- InGaZnO4 (amorphous, low density, 5.24 g/cm³), In atom (bonded to 5 O; 3.73 Å from the defect) at an O vacancy holding one H (charge +1; as H on metal; the missing O was bonded to 2 Ga and 1 Zn; nearest metals Ga at 1.8 Å, Ga at 2.1 Å, Zn at 2.7 Å, In at 3.6 Å and In at 3.9 Å): r2SCAN meta-GGA (remark: such values missed their lab check, which had only other elements; a learned potential made the glass) C_Q (e²qQ/h) of ¹¹⁵In 196 MHz, electric field gradient asymmetry parameter 0.89